Simulation summary

At the r²SCAN shifted to the HSE06 gap level, Th2N3H (space group P3m1) shows a refractive index at 589 nm (across c) of 2.75 and a refractive index at 589 nm (along c) of 2.73.
At the r²SCAN shifted to the HSE06 gap level, La5As2O10Cl (space group No. 12) shows a refractive index at 589 nm (at 5° from c) of 1.99, a refractive index at 589 nm (along b) of 2.04 and a refractive index at 589 nm (nearly perpendicular to the bc plane) of 2.06.
At the r²SCAN shifted to the HSE06 gap level, YbCd4O(BO3)3 (space group Cm) shows a refractive index at 589 nm (at 12° from c) of 1.77, a refractive index at 589 nm (along b) of 1.78 and a refractive index at 589 nm (at 22° from a) of 1.81.
At the r²SCAN+rVV10 shifted to the HSE06 gap level, PaGaLiCl6 (space group No. 163) shows a refractive index at 589 nm (across c) of 1.82 and a refractive index at 589 nm (along c) of 1.81.
At the r²SCAN shifted to the HSE06 gap level, Na2BiScO4 (space group P2/m) shows a refractive index at 589 nm (perpendicular to the ab plane) of 2.07, a refractive index at 589 nm (along b) of 2.21 and a refractive index at 589 nm (along a) of 2.28.
At the r²SCAN+rVV10 shifted to the HSE06 gap level, C4H8Cl3GaO (space group No. 11) shows a refractive index at 589 nm (at 49° from c) of 1.60, a refractive index at 589 nm (at 35° from a) of 1.65 and a refractive index at 589 nm (along b) of 1.66.
According to r²SCAN shifted to the HSE06 gap, monoclinic lanthanum orthophosphate has a refractive index at 589 nm (along b) of 1.74, a refractive index at 589 nm (nearly perpendicular to the ab plane) of 1.75 and a refractive index at 589 nm (at 5° from a) of 1.78. In experiments on it, the refractive index is 1.84 (monazite, at 589 nm, greatest principal value).
According to r²SCAN+rVV10 shifted to the HSE06 gap, CaTl2Cs2Cl6 (space group No. 12) has a refractive index at 589 nm (at 55° from c) of 1.77, a refractive index at 589 nm (along b) of 1.80 and a refractive index at 589 nm (at 33° from a) of 1.80.
According to r²SCAN+U+rVV10 shifted to the HSE06 gap, VCl4 (space group P-1) has a refractive index at 589 nm (at 30° from c) of 1.99, a refractive index at 589 nm (at 37° from b) of 2.02 and a refractive index at 589 nm (at 41° from a) of 2.08.
According to r²SCAN shifted to the HSE06 gap, K3CuPd2F9 (space group C2/m) has a refractive index at 589 nm (at 31° from a) of 1.90, a refractive index at 589 nm (along b) of 1.96 and a refractive index at 589 nm (at 33° from c) of 1.97.
At the r²SCAN+U shifted to the HSE06 gap level, CaMn(CO3)2 (space group R-3) shows a refractive index at 589 nm (across c) of 1.77 and a refractive index at 589 nm (along c) of 1.57. Measurements on it find a refractive index of 1.727 (kutnohorite, at 589 nm, in the basal plane) and a refractive index of 1.535 (kutnohorite, at 589 nm, along c).
At the r²SCAN shifted to the HSE06 gap level, SrLi4N2 (space group No. 141) shows a refractive index at 589 nm (across c) of 2.57 and a refractive index at 589 nm (along c) of 2.88.
According to r²SCAN+rVV10 shifted to the HSE06 gap, Au2K4IBr (space group No. 10) has a refractive index at 589 nm (perpendicular to the ab plane) of 2.02, a refractive index at 589 nm (along b) of 2.08 and a refractive index at 589 nm (along a) of 2.08.
At the r²SCAN+U shifted to the HSE06 gap level, WFeCa2O6 (space group No. 1) shows a refractive index at 589 nm (at 43° from b) of 2.29, a refractive index at 589 nm (at 43° from a) of 2.39 and a refractive index at 589 nm (nearly perpendicular to the ac plane) of 2.49.
At the r²SCAN shifted to the HSE06 gap level, TlCr3S5 (space group C2/m) shows a refractive index at 589 nm (at 24° from c) of 3.25, a refractive index at 589 nm (at 56° from a) of 3.36 and a refractive index at 589 nm (along b) of 3.49.
According to r²SCAN+rVV10 shifted to the HSE06 gap, BaRbAs (space group No. 62) has a refractive index at 589 nm (along a) of 3.33, a refractive index at 589 nm (along b) of 3.00 and a refractive index at 589 nm (along c) of 2.99.
According to r²SCAN+rVV10 shifted to the HSE06 gap, RbCeAgSe3 (space group Cmcm) has a refractive index at 589 nm (along a) of 3.69, a refractive index at 589 nm (along b) of 2.75 and a refractive index at 589 nm (along c) of 3.84.
At the r²SCAN+rVV10 shifted to the HSE06 gap level, HgLiNaBr4 (space group No. 74) shows a refractive index at 589 nm (along a) of 2.04, a refractive index at 589 nm (along b) of 1.99 and a refractive index at 589 nm (along c) of 2.02.
According to r²SCAN+rVV10 shifted to the HSE06 gap, NpBi3Tl3S8 (space group No. 166) has a refractive index at 589 nm (across c) of 3.72 and a refractive index at 589 nm (along c) of 3.69.
According to r²SCAN+rVV10 shifted to the HSE06 gap, BaPa2S6 (space group P-31m) has a refractive index at 589 nm (across c) of 2.66 and a refractive index at 589 nm (along c) of 2.39.
At the r²SCAN+rVV10 shifted to the HSE06 gap level, LaAgKCl5 (space group No. 15) shows a refractive index at 589 nm (at 28° from c) of 1.72, a refractive index at 589 nm (at 45° from a) of 1.76 and a refractive index at 589 nm (along b) of 1.76.
At the r²SCAN+U shifted to the HSE06 gap level, Mo3InLiO8 (space group No. 156) shows a refractive index at 589 nm (across c) of 3.05 and a refractive index at 589 nm (along c) of 2.33.
At the r²SCAN+rVV10 shifted to the HSE06 gap level, HgAlSeBr (space group P3m1) shows a refractive index at 589 nm (across c) of 2.58 and a refractive index at 589 nm (along c) of 2.42.
According to r²SCAN shifted to the HSE06 gap, Na3Tl3OsO8 (space group C2/m) has a refractive index at 589 nm (along c) of 1.89, a refractive index at 589 nm (along b) of 1.70 and a refractive index at 589 nm (perpendicular to the bc plane) of 2.10.